Calculated properties

According to r²SCAN, AgAu2CaZn4 in R-3m, #166 has a width of hyperbolic range of 0.00 eV and a mean interband ε2 from 800 to 2500 nm of 37.
At the r²SCAN level, Mn4NbZn in F-43m, #216 shows a colour CIELAB (L*) of 83, a colour CIELAB (a*) of 1, a colour CIELAB (b*) of 4 and a colour CIELAB (C*) of 4.
At the r2SCAN+rVV10 level, Am2RbS8Sb in Cm, #8 shows a net moment of 0.83 μB/atom.
At the r2SCAN shifted to the HSE06 gap level, B15K7Lu2O30Sr in R32, #155 shows a refractive index at 589 nm (across c) of 1.55 and a refractive index at 589 nm (along c) of 1.56.
At the r²SCAN level, Ag3La3Zn8 in Immm, #71 shows an elastic constant (C11) of 128 GPa, an elastic constant (C12) of 61.7 GPa, an elastic constant (C13) of 36.4 GPa, an elastic constant (C22) of 108 GPa, an elastic constant (C23) of 59.9 GPa and an elastic constant (C33) of 116 GPa.
At the r2SCAN+rVV10 level, C30H18F4 in P-1, #2 shows a volume of 9.4 Å³/atom.
At the r2SCAN+rVV10 level, Cl4FNb in P-1, #2 shows a nearest neighbours (Nb–F) of 2.08 Å and a nearest neighbours (Nb–Cl) of 2.26 Å.
At the r2SCAN shifted to the HSE06 gap level, LaP3O9·3H2O in P-6, #174 shows an onset of direct absorption at 1 per μm of 7.68 eV, a calculated onset above band gap of 0.28 eV, an onset of direct absorption at 10 per μm of 7.85 eV, a direct absorption at 589 nm of 0.00 per μm and an efficiency of an ideal solar cell 0.5 μm thick by direct absorption of 0.0 %.
At the r2SCAN+rVV10 shifted to the HSE06 gap level, C13H17NOS in P-1, #2 shows a refractive index at 589 nm (at 33° from b) of 1.72, a refractive index at 589 nm (at 45° from c) of 1.77 and a refractive index at 589 nm (at 35° from a) of 1.88.
According to r2SCAN+U, Mn8O13F3 in Pm has a volume of 10.0 Å³/atom.
According to r²SCAN, Cu2LiSn in P6_3/mmc, #194 has a permittivity at 633 nm (ε1) of 1.6 and a permittivity at 633 nm (ε2) of 5.8.
At the r2SCAN+rVV10 level, CrMnTe3 in R-3, #148 shows a quadrupole coupling size (Cr) of 1.36 MHz, a highest NQR line (Cr) of 0.679 MHz, a field gradient Vzz (Te) of -14.8 ×10²¹ V/m² and a field gradient's asymmetry (Te) of 0.07.
At the r2SCAN+U level, Cr3F12LiTl2 in C2, #5 shows a calculated least direct gap of 3.27 eV and a calculated band gap with spin-orbit coupling of 3.27 eV.
At the r²SCAN level, In3Ni2Sr3 in Cmcm, #63 shows a nearest neighbours (Ni–In) of 2.62 Å, a nearest neighbours (Sr–In) of 3.25 Å and a nearest neighbours (Sr–Ni) of 3.30 Å.
At the r2SCAN+U+rVV10 level, Br6Mg2V in C2/m, #12 shows an energy above hull of 0.0 meV/atom and a density of 4.07 g/cm³.
According to r²SCAN, MgSi2 in R-3m, #166 has a field gradient Vzz (Mg) of -0.48 ×10²¹ V/m², a field gradient's asymmetry (Mg) of 0.00, a quadrupole coupling size (Mg) of 2.31 MHz, a highest NQR line (Mg) of 0.694 MHz, a field gradient Vzz (Si) of -0.92 ×10²¹ V/m² and a field gradient's asymmetry (Si) of 0.00.
At the r2SCAN+rVV10 level, KAg2PSe4 in I-42m shows an electron density of states mass of 0.19 m_e, an effective density of conduction states at 300 K of 2.1e+18 per cm³, a distance to the next conduction band of 2.04 eV, a hole mass of 0.45 m_e, a hole density of states mass of 0.45 m_e and an effective density of valence states at 300 K of 7.5e+18 per cm³.
At the r2SCAN+rVV10 level, As2AuSn4 in P-1, #2 shows an elastic constant (C44) of 13.3 GPa, an elastic constant (C55) of 17.6 GPa, an elastic constant (C66) of 25.5 GPa, an elastic constant (C14) of 0.1 GPa, an elastic constant (C15) of 1.0 GPa and an elastic constant (C16) of 4.9 GPa.
At the r²SCAN level, AuCoPSr in P4/nmm, #129 (remark: metallic, and in good metals electrons carry most of the heat) shows a bulk over shear modulus of 2.20, a longitudinal sound speed of 4.06 km/s, a transverse sound speed of 2.16 km/s, a mean sound speed of 2.41 km/s, a Debye temperature of 266 K and a minimum lattice thermal conductivity of 0.64 W/(m K).
At the r²SCAN level, AgCuY2 in Fm-3m, #225 shows a reflectance (450 nm) of 33 %, a reflectance (550 nm) of 38 %, a reflectance (633 nm) of 49 % and a reflectance (650 nm) of 53 %.
According to r²SCAN, CeScSi3 in Cmcm, #63 has a plasma frequency of 1.88 eV, a rms Fermi velocity of 1.93 ×10⁵ m/s, a resistivity times mean free path of 30.9 ×10⁻¹⁶ Ω m², a lowest plasma frequency of 1.40 eV, a highest plasma frequency of 2.51 eV and a resistivity times mean free path along best axis of 18.9 ×10⁻¹⁶ Ω m².
At the r²SCAN level, ZnAl2SiO6 in C2/c shows a shear modulus of 27.8 GPa, a Young's modulus of 71.6 GPa, a Poisson ratio of 0.29, a density of 2.78 g/cm³, a hydrostatic bulk modulus of 39.6 GPa and a universal anisotropy index of 4.5.
At the r²SCAN level, AlPt4YZn2 in R-3m, #166 shows a reflectance (450 nm) of 55 %, a reflectance (550 nm) of 62 %, a reflectance (633 nm) of 67 % and a reflectance (650 nm) of 68 %.
According to r²SCAN, Si2TaZr3 in Fmm2, #42 has a states at the Fermi level of 0.41 per eV per atom.